First-principles data

compound  space group  case  functional  remark  maximum zone-center phonon frequency (no LO-TO splitting) [cm^-1]
TaNbCN  P3m1  (10-10) in-plane biaxial strain of -3.6%, no out-of-plane cell relaxation  PBEsol  without LO-TO splitting  777
Nb2ZrRe  P2/m  -  PBEsol  without LO-TO splitting  227